We ran ωB97M-V/SMD//B3LYP-D4 with no outer waters on [Sn(NH2OH)(H2O)5]2+ in water (distorted pentagonal pyramidal, singlet, ligand bound by 1 O on N, protonated at amine N; ligand, in any protonation state: hydroxylamine) and found that its Wiberg bond order from Sn to the ligand's O on N is 0.50, its WBI_min(Sn–OH2) is 0.13 and its Sn–H₂O Wiberg bond order (highest value) is 0.24.